Simulation summary

Formula, Symmetry, Case, Theory, Remark, Result, observed
LaFeSi3, I4mm, "neutral lanthanum vacancy, 25-atom cell, from the pure elements", HSE06, doubtful: it includes the strain energy of another functional's geometry, formation energy 4.93 eV, -
Cs2AgAuCl4F2, Fmmm, -, PBEsol, -, mean atomic volume 26.0 A^3/atom, -
Pd2AuAg2In2, C2/m, -, r2SCAN, -, calculated E_g 0.00 eV, -
DyCuSb2, P4/nmm, -, r2SCAN+SOC, -, magnetic moment per atom 1.17 μ_B/atom, -
corundum-type indium oxide, R-3c, "indium-site lithium, 1 in 12", HSE06, -, calculated maximum gap around the Fermi energy 1.001 eV; calculated E_gap (HOMO-LUMO) 0.929 eV; total spin magnetic moment of the cell 2 Bohr magnetons; highest spin moment of any atom 0.631 Bohr magnetons, "undoped In2O3 (corundum (α), R-3c): optical gap = 3.7 eV"
GaAlPSb, Pm, "neutral antisite antimony on the phosphorus sublattice (site 3 of 3), 24-atom cell", HSE06, -, calculated maximum gap around the Fermi energy 0.630 eV; calculated E_gap (HOMO-LUMO) 0.630 eV, -
RhAlCl6, -, "rhodium-site cobalt in a sheet, 1 in 4", GAM, doubtful: it includes the strain energy of another functional's geometry, substitutional energy 0.89 eV, -
CsCl-type VRu(110) surface, -, 6.3 Å film, r2SCAN+SOC, -, density of electronic states g(E) within roughly 0.2 eV on either side of the Fermi level 0.853 states/eV per atom, -
Au5Ag4In3, Cm, "neutral antisite gold on the silver sublattice (next to 3 Ag, 6 Au and 3 In), 36-atom cell, from the pure elements", r2SCAN, -, formation energy -0.03 eV, -
Ni3Ge, Pmmn, -, LDA, -, density of electronic states g(E) within roughly 0.2 eV on either side of the Fermi level 0.650 states/eV per atom, -
W2Mo, I4/mmm, -, OFR2, -, density of electronic states g(E) within roughly 0.2 eV on either side of the Fermi level 0.493 states/eV per atom; avg. Fermi velocity v_F 7.206 10⁵ m/s, -
Ti2TaMn3, P4/mmm, -, PBEsol, -, mean atomic volume 13.1 A^3/atom, -